When Hf6Te7Se5 (Pm) is calculated with MACE-MPA-0 (machine-learned potential) (remark: doubtful: it includes the strain energy of another functional's geometry), the mixing energy relative to HfSe2 and HfTe2 in the R-3m structure is 4.801 meV atom⁻¹.